r2SCAN predicts that Hf₃NbC₄ (space group No. 221) has an energy of formation of -0.98 eV/atom.

r2SCAN+rVV10 gives Ba2HOBr (space group Cmme) an energy of formation of -2.15 eV/atom.